Computed values

slab of Si(110) whose top-layer atoms are each capped with one H, etch step (*Si)(*SiH)2SiBr + HF(g) → (*Si)(*SiH)SiBrF + *SiH2 (HF breaking the Si-Si chain bond), 1.25 nm² cell
functional: transition-state theory on HSE06-D3(BJ)//r2SCAN+rVV10 with a ωB97M-V cluster correction
remark: r2SCAN+rVV10 missed its lab check on barriers
log10 of the rate of crossing the barrier in s⁻¹ (from the gas at 1 Torr, per free site, 25 °C): -33.6
log10 of the rate of crossing the barrier in s⁻¹ (from the gas at 1 Torr, per free site, 250 °C): -17.9
log10 of the rate of crossing the barrier in s⁻¹ (from the gas at 1 Torr, per free site, 600 °C): -9.5
log10 of the rate constant of crossing the barrier in s⁻¹ (from the adsorbed state, 25 °C): -27.6
log10 of the rate constant of crossing the barrier in s⁻¹ (from the adsorbed state, 250 °C): -10.7

α-cristobalite SiO$_{2}$(101) with 4.9 F atoms per nm², etch step (*O)3SiF + CF3(g) → (*O)2SiF• + *OCF3 (CF3• breaking the Si-O back bond, from the O side), 1.63 nm² cell
functional: transition-state theory on r2SCAN+rVV10
remark: this method missed its lab check on barriers; semilocal DFT tends to lower or remove radicals' barriers
log10 of the rate of crossing the barrier in s⁻¹ (from the gas at 1 Torr, per free site, 25 °C): -49.0
log10 of the rate of crossing the barrier in s⁻¹ (from the gas at 1 Torr, per free site, 250 °C): -27.5
log10 of the rate of crossing the barrier in s⁻¹ (from the gas at 1 Torr, per free site, 600 °C): -15.8
log10 of the rate constant of crossing the barrier in s⁻¹ (from the adsorbed state, 25 °C): -42.2
log10 of the rate constant of crossing the barrier in s⁻¹ (from the adsorbed state, 250 °C): -19.4